{"compound": "zinc telluride", "system": "Sn_Zn", "method": "DD-RSH-CAM", "r_min(Sn–Te), charge state q = +2 [Å]": 2.77, "off-center displacement of Sn (charge state +2) [Å]": 0.06, "r_min(Sn–Te), charge state q = +1 [Å]": 2.85, "off-center displacement of Sn (charge state +1) [Å]": 0.02, "r_min(Sn–Te), charge state q = 0 [Å]": 2.87, "off-center displacement of Sn (charge state 0) [Å]": 1.76}